Computed values

Compound  Space group  Case  Theory  Valence band maximum below the vacuum level [eV]
(0 1 0)-oriented monoclinic TaNbO$_{5}$ surface  P2$_{1}$/m  5.8 Å slab  LDA  6.31